Ba2MgAu in R3m, (11-20) surface, 14.2 Å film by r²SCAN => ⟨dNN⟩ 3.049 angstrom, z_max − z_min of the slab's atomic positions 12.48 angstrom, minimum atomic pair distance r_min 2.642 angstrom